Ir₂RhCo₂ (space group #63) by HISS (remark: doubtful: the cell isn't fully relaxed) => density of states N(E) averaged over approximately EF ± 0.4 eV 0.481 states/eV per atom, spin polarization around the Fermi energy -29.10 %, maximum local spin moment 2.515 Bohr magnetons
WSi (space group #38) by HSE => density of states N(E) averaged over approximately EF ± 0.4 eV 0.269 states/eV per atom, maximum zone-centre phonon frequency ω_max of the modelled cell 446.4 cm-1